{"formula": "tetragonal Al3Ta (101)", "sg": "I4/mmm, No. 139", "case": "outer planes as cut: Al/Al/Ta/Al at depths of 0.0/0.9/1.8/2.6 Å, axes: 3.8 × 3.8 × 8.6 Å", "lab value": "Al3Ta (phase not stated): work function 3 eV (1500 K, approximate)", "xc": "r2SCAN+rVV10//rev-vdW-DF2", "remark": "not checked against measurements", "work function [eV]": 3.90}